First-principles data

[PBEsol] Ge9Si5 (R3m): energy of formation = 0.0 eV/atom
[PBEsol] AuSi (Immm): volume = 17 Å³/atom
[PET-OMat-S (machine-learned potential)] SbTiZn5 (P4/mmm): lowest optical phonon at the zone centre (negative if imaginary) = 71.54 cm⁻¹
[vdW-DF] sodium orthovanadate (Na3VO4) (P-43m): energy of formation = -2.5 eV/atom; vs measured: Na3VO4 (phase not stated): formation enthalpy -420 kcal/mol (298 K)
[MACE-MPA-0 (machine-learned potential)] GeNNaO (Pmmn): energy of formation = -0.9 eV/atom
[PBEsol] RuTa2W (Fm-3m) (remark: without LO-TO splitting): top optical phonon = 207 cm-1
[LDA] Al3NiRh (Cmcm): density of states within about 0.4 eV of the Fermi level = 0.371 states/eV per atom
[PBEsol] CHf2NTi (R3m): lowest optical phonon at the zone centre (negative if imaginary) = 108.5 cm⁻¹
[r2SCAN] SnSi5 (I-4m2), at 1.5 GPa: volume = 22 Å³/atom
[BLYP] CrMo2Pt6Zn3 (Cmmm) (remark: not the ground state; doubtful: it includes the strain energy of another functional's geometry): energy of formation = -0.3 eV/atom
[HSE06] Ag3AuHf2 (P4mm) (remark: doubtful: it includes the strain energy of another functional's geometry): energy of formation = -0.1 eV/atom
[PBEsol] delta-Pd2Al3 (P-3m1) (remark: without LO-TO splitting): top optical phonon = 339 cm-1